Simulation summary

Crystal  Symmetry  Functional  Remark  Energy of mixing from AgInSSe and CuInSSe in the Cc structure [meV/atom]
CuAgIn2S2Se2  P1  LAK  doubtful: it includes the strain energy of another functional's geometry  6.631